First-principles data

With RPBE//rev-vdW-DF2, we obtain for the elementary step MoO(OH)Br$_2$* + H* → MoOBr$_2$* + H$_2$O* on Mo(111) (remark: the barrier may be far too high, as the path may not begin at the reactant's lowest pose; only an estimate, as no saddle converged; further bonds break past the saddle) a reaction barrier referenced to the separately adsorbed reactants of 1.12 eV. Calculations on the reaction CCH2CH2CCCH2CHC* + O* → CCH2CH2CCCHCHC* + OH* on Ru(0001) with optB88-vdW//rev-vdW-DF2 (remark: the same calculation in rev-vdW-DF2 missed its lab check) yield a reaction barrier referenced to the separately adsorbed reactants of 1.62 eV.